First-principles data

PBEsol predicts that Hf2PbSiO8 (space group No. 119) has an E_form of -2.6 eV/atom.
optB88-vdW predicts that zircon-type hafnium orthosilicate ([100]–[001] shear strain: +2.25%) has a strain energy of 1.956 meV/atom and a shear stress of 2.582 GPa.
r2SCAN predicts that LiFe6Ga4 (space group No. 166) has a total magnetic moment per atom of 1.2 μ_B/atom.
r2SCAN gives Cd2NiH4 (space group No. 65) (using the Mg2NiH4 cell parameters) a density of states N(E) averaged over approximately EF ± 0.4 eV of 0.098 states/eV per atom.